Computed values

Crystal & Space group & Case & Functional & Remark & Result \\
\hline
ordered ScTe$_{0.25}$Se$_{0.75}$ & Pmmm & neutral selenium antisite on the tellurium site, 32-site supercell, all Δμ = 0 relative to the elemental phases & SevenNet-l3i5 (machine-learned potential) & - & defect formation enthalpy ΔH$_{f}$ -0.98 eV \\
MgHf12Al3 & P4/mmm & neutral Al-on-Hf antisite (site 2 of 5), 32-atom cell, from the pure elements & PBEsol & - & defect formation enthalpy ΔH$_{f}$ -0.29 eV \\
ordered Ta$_{0.75}$Nb$_{0.25}$C & R$\bar{3}$m & - & MACE-MPA-0 (machine-learned potential) & - & isotropic shear modulus μ (Hill approximation) 205.0 GPa; Young's modulus (Voigt–Reuss–Hill average) 519.2 GPa; C$_{11}$ 631.6 GPa; C$_{12}$ 223.4 GPa; C$_{13}$ 255.7 GPa; C$_{33}$ 600.5 GPa \\
CaSi$_{2}$O$_{5}$ & P$\bar{1}$ & boron incorporated on the silicon sublattice (site 2 of 5), sublattice concentration 1/8 & HSE06 & - & theoretical maximum gap around the Fermi energy 3.712 eV; theoretical energy separation between the highest filled and lowest empty states 2.970 eV; total magnetic moment per cell 1 μ_B; maximum local spin moment 0.675 μ_B \\
LaRh$_{2}$NiGa$_{4}$ & R$\bar{3}$m & (10$\bar{1}$0)-oriented surface, 6.0 Å slab & HSE06 & - & E$_{vac}$ − E$_{F}$ 3.96 eV \\
C15 YbFe2 & Fd-3m & neutral H interstitial, 24-atom cell & MVS & 4f moments left out & density of states within about 0.4 eV of the Fermi energy 0.962 states/eV per atom; electron spin polarization in an energy window around E$_{F}$ -66.51 %; total magnetic moment per cell 35.48 μ_B; maximum local spin moment 2.515 μ_B \\
Rb$_{2}$AgAsS$_{4}$ & P$\bar{1}$ & selenium incorporated on the sulfur sublattice (site 3 of 4), sublattice concentration 1/16 & HSE06 & - & theoretical maximum gap around the Fermi energy 2.597 eV; theoretical energy separation between the highest filled and lowest empty states 2.597 eV \\
TlSe-type InGaTe2 & I4/mcm & - & HSE06 & - & theoretical maximum gap around the Fermi energy 0.235 eV; theoretical energy separation between the highest filled and lowest empty states 0.235 eV \\
CaAl$_{2}$O$_{4}$ & P2$_{1}$/m & bromine incorporated on the oxygen sublattice (site 3 of 4), sublattice concentration 1/16 & OFR2 & - & total magnetic moment per cell 1 μ_B; maximum local spin moment 0.111 μ_B \\
Au$_{5}$Ag & Cmmm & copper incorporated on the silver sublattice, sublattice concentration 1/6 & r²SCAN & - & a-axis length 4.152 Å; lattice parameter b 12.55 Å; c 3.992 Å; mean dopant–neighbour distance over the 12 closest atoms 2.856 Å; volumetric strain based on volume per atom -0.772 % \\
Ti2ZnAl3 & Cmmm & (100) surface, 7.7 Å film & HSE12s & - & E$_{vac}$ − E$_{F}$ 4.19 eV \\
CaY$_{3}$ & P$\bar{6}$m2 & (11$\bar{2}$0)-oriented surface, 7.2 Å slab & HSE06 & - & E$_{vac}$ − E$_{F}$ 2.84 eV \\
Hf$_{2}$Zr$_{3}$C$_{2}$N$_{3}$ & Cm & neutral zirconium antisite on the hafnium site (next to 6 N), 30-site supercell, all Δμ = 0 relative to the elemental phases & PBEsol & - & defect formation enthalpy ΔH$_{f}$ -0.10 eV \\
YWN$_{3}$ & Ama2 & (100)-oriented surface, 5.6 Å slab & HSE06 & - & mean distance to the closest neighbouring atom 1.927 Å; slab thickness between the outermost nuclei 4.019 Å; minimum interatomic distance 1.747 Å \\
AgCuAl3 & I4mm & neutral Cu vacancy, 45-atom cell, from the pure elements & MACE-MPA-0 (machine-learned potential) & - & defect formation enthalpy ΔH$_{f}$ 0.52 eV \\
Fe$_{4}$CoAl$_{2}$ & R$\bar{3}$m & (0001)-oriented surface, 5.8 Å slab & HISS & - & theoretical energy band gap 0.00 eV \\
Ti$_{2}$Ru$_{2}$NiAl & P3m1 & neutral vacancy on the ruthenium sublattice (next to 3 Al, 3 Ni, 3 Ru and 5 Ti), cell size N$_{atoms}$ = 36 & r2SCAN+rVV10+SOC & - & density of states within about 0.4 eV of the Fermi energy 0.657 states/eV per atom \\
VPO$_{5}$ & P4/nmm & 2D form, 1-layer & TASK & - & CBM depth below vacuum 5.75 eV \\
FeNi$_{6}$ & I4/mmm & lithium incorporated on the nickel sublattice (site 3 of 3), x_Li = 8.33% & r²SCAN & - & density of states within about 0.4 eV of the Fermi energy 0.901 states/eV per atom; electron spin polarization in an energy window around E$_{F}$ -67.50 %; total magnetic moment per cell 12.66 μ_B; maximum local spin moment 2.877 μ_B \\
InSnBi & I4mm & - & r²SCAN & - & formation enthalpy 0.16 eV/atom \\
MgFe6Ge4 & - & (0001) film, about 13 Å thick (on the ordered crystal's own axes) & PBEsol & - & theoretical energy band gap 0.00 eV \\
ordered In$_{0.25}$Al$_{0.75}$P & R3m & neutral indium antisite on the phosphorus site (site 1 of 4), cell size N$_{atoms}$ = 32 & vdW-DF-cx & - & maximum local spin moment 0.000 μ_B \\
Hf$_{5}$NbRu$_{6}$ & Immm & - & PET-MAD-S 1.6 (machine-learned potential) & without LO-TO splitting & highest phonon wavenumber at q = 0 (without LO–TO splitting) 202 1/cm \\
SrMgH$_{4}$ & Cmc2$_{1}$ & (010)-oriented surface, 19.9 Å slab & sX-LDA & doubtful: it includes the strain energy of another functional's geometry & surface energy per unit area 0.42 J m-2 \\
CaY$_{2}$O$_{4}$ & Cmcm & hafnium incorporated on the yttrium sublattice, sublattice concentration 1/8 & LDA & doubtful: it includes the strain energy of another functional's geometry & substitution energy E$_{sub}$ 0.68 eV \\
SrS$_{3}$ & - & film, in (100) orientation,, thickness ~13 Å, Se replacing the outermost S atoms & sX-LDA & - & theoretical energy band gap 1.89 eV \\
Hf$_{2}$CoSn & P2$_{1}$/m & (010)-oriented surface, 3.6 Å slab & r²SCAN & - & mean distance to the closest neighbouring atom 2.447 Å; slab thickness between the outermost nuclei 2.335 Å; minimum interatomic distance 2.303 Å \\
Sn3Ge3STe5 & P1 & neutral S interstitial, 24-atom cell & HSE06 & - & theoretical maximum gap around the Fermi energy 0.296 eV; theoretical energy separation between the highest filled and lowest empty states 0.296 eV \\
SrSbO$_{2}$Cl & P2$_{1}$/m & - & HSEsol & - & theoretical energy band gap 4.42 eV \\
RbAlS$_{2}$ & Ama2 & (110)-oriented surface, 10.5 Å slab & r2SCAN+SOC & doubtful: it includes the strain energy of another functional's geometry & surface energy per unit area 0.57 J m-2 \\
La$_{2}$BiTe & R$\bar{3}$m & bromine incorporated on the tellurium sublattice, sublattice concentration 1/7 & PBEsol & - & density of states within about 0.4 eV of the Fermi energy 0.519 states/eV per atom \\
NbRhAl$_{2}$ & - & film, in (110) orientation,, thickness ≈ 8 Å, indices referred to the ordered cell & HISS & - & density of states within about 0.2 eV of the Fermi energy 0.401 states/eV per atom \\